crystal, space group, case, functional, remark, binding energy E_b in the most energetically favorable arrangement identified (positive values indicate attraction) [eV]
ruthenium, P6_3/mmc, "Al-Cl pair (Al on Ru's site and Cl off-centre on a vacant Ru site), 96-site supercell", RPBE on rescaled r²SCAN geometries, "the same calculation in r2SCAN missed its lab check on indium's pairs in Cu and Ag; may include binding to the vacancy beside Cl; the interaction reaches far, so further shells and periodic images may matter", 0.226